Calculated properties

LiTlPdF₆ (P4₂nm) by HSE → computed band gap 3.31 eV